Simulation summary

At the r2SCAN+U and HSE06 level, NiW3(PO4)6 (P1) shows a highest thickness-shear piezoelectric coupling K² of 1.5 %, a highest transverse thin-film piezoelectric coefficient e_31,f of 0.35 C/m2 and a max. energy harvesting FoM of 1.2 GPa.
At the r2SCAN+U level, KLiMnO₂ (C2/m) shows a r.m.s. amplitude of vibration of potassium parallel to the a axis at 298 K of 0.135 Å, a K rms displacement from equilibrium along b, ⟨u_b²⟩^(1/2), at 298 K of 0.137 Å, a r.m.s. amplitude of thermal vibration of K along the c-axis at T = 298 K of 0.127 Å, a r.m.s. amplitude of vibration of lithium parallel to the a axis at 298 K of 0.103 Å, a Li rms displacement from equilibrium along b, ⟨u_b²⟩^(1/2), at 298 K of 0.099 Å and a r.m.s. amplitude of thermal vibration of Li along the c-axis at T = 298 K of 0.118 Å.
According to r2SCAN + spin-orbit coupling, electron carriers in HRbS (P2₁/m) has a Seebeck coefficient (1e+18 cm⁻³ doping, 300 K) of -379 μV K⁻¹, a Seebeck coefficient (1e+19 cm⁻³ doping, 300 K) of -191 μV K⁻¹ and a Seebeck coefficient (1e+20 cm⁻³ doping, 300 K) of -58 μV K⁻¹.
At the r2SCAN+rVV10 level, CsAuS (Cmcm) shows a maximum phonon frequency of 340 1/cm, a highest LO phonon frequency at Γ of 340 1/cm, a mean vibrational frequency of 126 1/cm, a Debye temperature Θ_D based on the mean phonon frequency ⟨ω⟩ of 242 K, a maximum phonon gap of 127 1/cm and a zero-point energy (ZPE) of 23.5 meV atom⁻¹.
According to r2SCAN, MnNiSi (Pnma) has an average linear coefficient of thermal expansion (CTE) at 1000 K of 13.8 ppm/°C.
At the r2SCAN level, B₆Ba₇O₁₈Sn (R3̄) shows an ε_s of 12.
According to r2SCAN, Ba₃Hf₂O₇ (I4/mmm) has a percent a-axis strain at 1% volumetric strain of 0.31 and a percent change in lattice parameter c per 1% change in volume of 0.39.
At the r2SCAN level, BCa₃N₃ (P4/mmm) shows a heat capacity per unit mass at room temperature of 0.781 J/(g K).